DFT results

ordered Al0.5Ga0.5As0.75Sb0.25 (No. 38) by HSE03 => m_e* 0.11 m_0
Cs2F3O3RbW (No. 146) by r²SCAN => m_e* 3.30 m_0
ordered Rb0.5K0.5LiSe (No. 99) by r²SCAN => m_e* 0.29 m_0
ordered CsSn0.5Ge0.5FBr2 (No. 6) by LDA => m_e* 0.57 m_0